Computed values

Q: What does PBEsol give for α-quartz silica (-2.4% (0001) biaxial strain)?
A: The relative change in the (0001) interplanar spacing is 0.470 %.

Q: What does PBE give for Sr2MnFeO6 in P4/mmm?
A: The N(E) within ~0.2 eV of E_F is 0.150 states/eV per atom, the spin polarization near E_F is 18.14 % and the maximum atom-resolved spin moment is 3.422 Bohr magnetons.

Task: estimate the PBE result for Hf3CrN4 (hafnium chromium nitride) in Pm-3m.
Answer: net spin moment 0.43 μB per atom

Q: What does PBE give for AgNa2SbO4 in P-6m2?
A: The mean atomic volume is 15.5 Å³ per atom.

Task: estimate the revTPSS result for Si2CGe in Pmn21.
Answer: ΔH_f 0.11 eV/atom

Q: What does PBEsol give for FeCo3Ni3Ge (iron cobalt nickel germanide) in P4mm?
A: The mean atomic volume is 10.7 Å³ per atom.

Task: estimate the MACE-MPA-0 (machine-learned potential) result for the Co-Ru-Cu compound CoRuCu in I4mm.
Answer: mean atomic volume 12.3 Å³ per atom

Q: What does PBEsol give for Zn6SeTe5 in Cm?
A: The ρ_calc is 5.693 g cm⁻³, the average nearest-neighbor distance is 2.551 angstrom, the a is 7.343 angstrom, the b-axis length is 12.72 angstrom, the c-axis lattice parameter is 7.343 angstrom and the conventional-cell β is 109.4 degrees.

Task: estimate the GFN1-xTB (tight binding) result for ruthenium (-0.5% (0001) biaxial strain) (remark: without LO-TO splitting).
Answer: top zone-centre optical mode 199 1/cm

Q: What does AM05 give for MgY2P2Br2 in R3m (remark: doubtful: it includes the strain energy of another functional's geometry)?
A: The ΔH_f is -1.24 eV/atom.

Task: estimate the PBE result for rhombohedral perovskite lanthanum gallate (+2.4% (0001) biaxial strain) (remark: without LO-TO splitting).
Answer: top zone-centre optical mode 612 1/cm

Q: What does PBEsol give for Ga3In3N4As2 in P3m1?
A: The mean atomic volume is 16.9 Å³ per atom.